DFT results

We ran DFT-PBEsol on Al substituting for Sn (next to 3 Ge and 1 Sn) in Sn3Ge3Si2 (Pm) (1 in 12) and found that its N(E) within ~0.4 eV of EF is 0.143 states/eV per atom.
When the (100) surface of Cs2PtHgBr6 (I4/mmm) (3.9 Å film) is calculated with DFT-PBEsol, the calculated E_gap is 1.32 eV.
When CsSn2Br5 (I4/mcm) is calculated with SevenNet-0+D3(BJ) (machine-learned potential), the formation energy per atom is -1.34 eV per atom.
When hexagonal intermetallic RhCo4 (No. 187) is calculated with PET-OMat-S (machine-learned potential), the Hill shear modulus is 105.4 GPa, the isotropic Young's modulus in the Voigt–Reuss–Hill (VRH) scheme is 263.2 GPa, the C11 is 334.7 GPa, the C12 is 114.0 GPa, the C13 is 81.21 GPa and the C33 is 348.2 GPa.
When a hexagonal Y4SnC2Bi(11-20) slab (No. 187) (5.4 Å film) is calculated with r2SCAN+D3(BJ)-ATM, the vacuum work function is 2.74 eV.
We ran DFT-PBEsol on a neutral Pt interstitial (Pt_i) in trigonal intermetallic Sr6RhPt (No. 163) (32-atom cell) and found that its N(E) within ~0.4 eV of EF is 0.580 states/eV per atom.
We ran DFT (r2SCAN) on substitutional Ti on the Sc site (Ti_Sc) (site 1 of 3) in rhombohedral scandium manganese sulfide (Sc3MnS6) (No. 146) (1 in 9) and found that its cell length a is 6.345 Å, its lattice constant c is 17.40 Å, its mean distance between the dopant and its 6 nearest neighbours is 2.457 Å and its change in average atomic volume is -0.697 %.
We ran DFT (LDA) on the neutral Y vacancy (V_Y) in rhombohedral intermetallic Mg4YCu2 (No. 166) (28-atom cell) and found that its N(E) within ~0.4 eV of EF is 0.442 states/eV per atom.
We ran optPBE-vdW on the (001) surface of NiAu (P4/nmm) (6.9 Å film) and found that its net magnetic moment μ is 0.28 μ_B/atom.
We ran r2SCAN+rVV10 on Ti2Al (P63/mmc) and found that its N(E) within ~0.4 eV of EF is 0.979 states/eV per atom.
When hexagonal intermetallic Zr5AgSn3 (No. 193) is calculated with DFT (r2SCAN), the cell length a is 8.733 Å and the lattice constant c is 5.926 Å.
We ran r2SCAN+rVV10 on an orthorhombic intermetallic V5Ir(100) slab (No. 65) (4.3 Å film) and found that its calculated E_gap is 0.00 eV.
When a tetragonal intermetallic Pd4In3Al(110) slab (No. 123) (4.4 Å film) is calculated with DFT (r2SCAN), the surface energy is 1.01 J m-2.
When neutral C in an interstitial position (C_i) in tetragonal intermetallic Rh4Ni (No. 139) (25-atom cell) is calculated with HSE03, the N(E) within ~0.4 eV of EF is 0.990 states/eV per atom.
When a neutral In-on-Pd antisite defect (In_Pd) in tetragonal intermetallic HfPd4In3 (No. 139) (32-atom cell, from the pure elements) is calculated with hybrid DFT (HSE06) (remark: doubtful: it includes the strain energy of another functional's geometry), the ΔEf is 2.60 eV.
When a tetragonal intermetallic Zr4NbZn5(110) slab (No. 123) (7.1 Å film) is calculated with DFT (r2SCAN), the surface energy is 1.79 J m-2.
We ran HISS on substitutional Sb on the Bi site (Sb_Bi) in orthorhombic lanthanum scandium bismuth oxide (LaSc2BiO6) (No. 25) (1 in 4) and found that its calculated maximum bandgap in the neighbourhood of the Fermi energy is 4.901 eV and its calculated energy gap between occupied and unoccupied states is 4.901 eV.
We ran hybrid DFT (HSE06) on a neutral Si-on-B antisite defect (Si_B) in tetragonal YFe2BSi (No. 107) (25-atom cell, from the pure elements) (remark: doubtful: it includes the strain energy of another functional's geometry) and found that its ΔEf is -0.46 eV.
When the (100) surface of Cu2O (Cmcm) (5.5 Å film) is calculated with r2SCAN+D4, the conduction band minimum below the vacuum level is 4.30 eV. Experiment gives Cu2O (cuprite, Pn-3m) an electron affinity of 3.3 eV (approximate).
When substitutional In on the Al site (In_Al) in hexagonal intermetallic Ni2Cu3Al3 (No. 189) (1 in 9) is calculated with DFT (LDA) (remark: doubtful: it includes the strain energy of another functional's geometry), the substitutional energy is 1.31 eV.
When monoclinic Hf2TaNbCr2N6 (No. 5) is calculated with DFT-PBEsol, the net magnetic moment μ is 0.33 μ_B/atom.
We ran r2SCAN+SOC on substitutional Cd on the Ag site (Cd_Ag) in tetragonal intermetallic Zr4Ag (No. 139) (1 in 5) and found that its N(E) within ~0.4 eV of EF is 0.963 states/eV per atom.
We ran DFT-PBEsol on a (101) film of Fe6Co2N (about 8 Å thick (on the ordered crystal's own axes)) and found that its N(E) within ~0.2 eV of EF is 0.997 states/eV per atom, its spin polarization near EF is -44.31 % and its largest local spin magnetic moment μ_spin is 2.369 μB.
When the (11-20) surface plane of trigonal caesium hexafluoroplatinate(IV) (Cs2PtF6) (No. 164) (6.2 Å film) is calculated with DFT (r2SCAN), the conduction band minimum below the vacuum level is 3.17 eV.
We ran DFT-PBEsol on substitutional Ag on the Zn site (Ag_Zn) (next to 1 W, 5 Zn and 8 Zr) in tetragonal intermetallic Zr4WZn3 (No. 123) (1 in 12) and found that its substitutional energy is 0.55 eV.
When Nb substituting for Ti in MgTiIrGa (F-43m) (1 in 16) is calculated with DFT (r2SCAN), the calculated maximum bandgap in the neighbourhood of the Fermi energy is 1.199 eV and the calculated energy gap between occupied and unoccupied states is 0.000 eV.
We ran DFT-PBEsol on a trigonal intermetallic Ta5Mo(10-10) slab (No. 164) (4.0 Å film) and found that its vacuum work function is 4.19 eV.
We ran hybrid DFT (HSE06) on ScGaO3 (C2/c) and found that its formation energy per atom is -2.86 eV per atom.
When In4SiGeO2 (C2) is calculated with SevenNet-l3i5 (machine-learned potential), the average volume per atom is 23.2 Å³/atom.
We ran OFR2 on tetragonal cesium rubidium osmium oxide (CsRbOsO4) (No. 82) and found that its electron band mass is 3.21 m_e.
When Mg substituting for Cu in Pt7Cu (Fm-3m) (1 in 4) is calculated with DFT (r2SCAN), the N(E) within ~0.4 eV of EF is 1.060 states/eV per atom.
We ran rev-vdW-DF2 on the neutral Pd vacancy (V_Pd) in hexagonal calcium palladium nickel boride (CaPdNi3B) (No. 191) (36-atom cell) and found that its N(E) within ~0.4 eV of EF is 0.558 states/eV per atom.